Formula	Space group	Functional	Static dielectric constant	measured
ZrSrO<sub>3</sub>	Imma	r²SCAN	40.1	ZrSrO3 (perovskite, Pnma): static permittivity = 30 (ceramic)
LiCdPO4	Pna21	r²SCAN	9.2	-
hexagonal Dy<sub>2</sub>O<sub>3</sub>	-	r²SCAN	18.7	Dy2O3 (Ia-3): static permittivity = 13.1 (polycrystal, 298 K)
TiSc<sub>2</sub>MnO<sub>6</sub>	R3	r²SCAN+U and HSE06	20.9	-